{"compound": "Hf₆CN₅", "space_group": "P3̄m1, #164", "method": "WC", "atomic volume [Å3/atom]": 11.6}